Computed values

Compound & Space group & System & Functional & Remark & Result & measured \\
\hline
WMo2CrN4 & #164 & - & GGA-PBE & - & density of electronic states g(E) within roughly 0.4 eV on either side of the Fermi level 0.518 states/eV per atom & - \\
Ta3Ge4Si2 & #21 & (0 0 1) face, 6.7 Å film & GGA-PBEsol & - & work function 4.29 eV & - \\
LiTiO2 & I41/amd & (001) surface, 6.3 Å film & GGA-PBEsol & - & surface energy per unit area 0.93 J m-2 & - \\
PdTeSe & #156 & (11-20) face, 3.9 Å film & GGA-PBEsol & - & VBM depth below vacuum 4.27 eV & - \\
Mg2Zn4S3Te3 & P3m1 & neutral Mg vacancy (site 2 of 2), 36-atom cell & GGA-PBEsol & - & mean outward displacement of first-shell atoms from the defect site -0.029 Å; greatest distance moved by any host atom 0.273 Å & - \\
diamond cubic Si & #227 & (1 1 1) face, 18.8 Å film, hydrogen-capped & HSE06@PBE & - & electron affinity χ 3.60 eV & - \\
RhCuAl4 & #97 & neutral Al-on-Cu antisite defect (AlCu), 24-atom cell, from the pure elements & GGA-PBE & - & formation enthalpy 0.45 eV & - \\
Pb4SnSe5 & #166 & - & WC & - & calculated HOMO-LUMO gap 0.141 eV & - \\
TiS & #194 & - & GGA-PBEsol & - & density of electronic states g(E) within roughly 0.2 eV on either side of the Fermi level 0.556 states/eV per atom; average Fermi velocity 2.837 10⁵ m/s & - \\
Hf2ZrCN2 & #139 & substitutional Ti impurity at the Zr site (TiZr), 1 in 5 & GGA-PBEsol & - & lattice parameter a 3.199 Å; c 13.70 Å; average distance from the dopant site to its 6 nearest neighbors 2.237 Å; ΔV/V (per-atom volumes) -1.389 % & - \\
Ti2VCN2 & #156 & (11-20) face, 5.9 Å film & DFT-LDA & - & work function 4.05 eV & - \\
Au3In & #139 & (1 0 0) face, 6.2 Å film & PET-OMAD-S (machine-learned potential) & - & surface energy per unit area 0.99 J m-2 & - \\
rutile VO2 & - & (0 0 1) face, 8.2 Å film & revPBE & - & density of electronic states g(E) within roughly 0.2 eV on either side of the Fermi level 0.489 states/eV per atom & - \\
InI & #63 & (0 0 1) face, 7.0 Å film & PET-OMAD-S (machine-learned potential) & - & surface energy per unit area 0.19 J m-2 & - \\
1T-TiSSe & #156 & - & r2SCAN+SOC & - & N(E_F) 0.129 states/eV per atom & - \\
La3SiI5 & P-1 & (001) surface, 9.1 Å film & PBEsol+D3 & doubtful: it includes the strain energy of another functional's geometry & surface energy per unit area 0.20 J m-2 & - \\
In & I4/mmm & (001) surface, 6.8 Å film & DFT-LDA & doubtful & work function 4.35 eV & In (tetragonal, I4/mmm): work function 4.12 eV \\
TiAgAl2 & #123 & - & PET-OMAD-S (machine-learned potential) & - & elastic constant C44 70.91 GPa; Poisson's ratio (Hill) 0.289; longitudinal sound velocity v_l (polycrystalline) 5.647 km s⁻¹; v_t (polycrystal) 3.078 km s⁻¹; Θ_D (elastic) 406.9 K & - \\
tetragonal BaTiO3 & #99 & neutral missing O atom (VO) (next to 1 Ti), 30-atom cell, from the pure elements & GGA-PBE & - & formation enthalpy 5.43 eV & - \\
HfZrTiN3 & #44 & (0 1 0) face, 6.7 Å film & r²SCAN & doubtful: it includes the strain energy of another functional's geometry & surface energy per unit area 1.55 J m-2 & - \\
PtAu & #123 & - & r²SCAN & - & bulk modulus B_0 208 GPa & - \\
Sn2CSi & #156 & - & GGA-PBE & - & volume per atom 21.9 A^3/atom & - \\
TiOF & R-3m & - & GGA-PBE & - & density of electronic states g(E) within roughly 0.2 eV on either side of the Fermi level 0.696 states/eV per atom; spin polarization near the Fermi level 99.85 %; largest atomic spin magnetic moment 1.129 μ_B & - \\
ordered CaHf0.25Zr0.75S3 & #6 & - & r²SCAN & doubtful: it includes the strain energy of another functional's geometry & heat of formation -2.04 eV per atom & - \\
Al2Cu & #10 & (0 0 1) face, 13.2 Å film & r²SCAN & doubtful: it includes the strain energy of another functional's geometry & surface energy per unit area 0.98 J m-2 & - \\
zinc-blende Si0.5Ge0.5 & - & (1 1 0) face, 7.9 Å film, hydrogen-capped & WC & - & electron affinity χ 3.31 eV & - \\
spinel ZnGa2O4 & #227 & neutral missing Zn atom (VZn), 28-atom cell, from the pure elements & PET-OMat-S (machine-learned potential) & - & formation enthalpy 6.11 eV & - \\
ε-AuSn2 & - & (1 0 0) face, 10.4 Å film & DFT-LDA & - & calculated energy gap 0.00 eV & bulk AuSn2 (Pbca): band gap 0 eV (a metal, no gap) \\
ScIn3O6 & R3 & Hg substituting for In (site 2 of 3), 1 in 12 & GGA-PBEsol & - & total magnetic moment per cell 0.999 μ_B; largest atomic spin magnetic moment 0.153 μ_B & - \\
ordered Ge0.5Si0.5S2 & #82 & substitutional P impurity at the S site (PS), 1 in 20 & GGA-PBEsol & - & total magnetic moment per cell 1 μ_B; largest atomic spin magnetic moment 0.276 μ_B & - \\
Hf2SnS6 & #12 & - & GGA-PBEsol & doubtful: it includes the strain energy of another functional's geometry & heat of formation -1.19 eV per atom & - \\
ordered In0.5Ga0.5Sb0.25P0.75 & #42 & - & GGA-PBEsol & - & hole effective mass m_h* harmonically averaged over directions 0.084 mₑ; energy of mixing ΔE_mix (reference states: InGaSb2 and InGaP2, both in space group P-4m2) 32.53 meV atom⁻¹ & - \\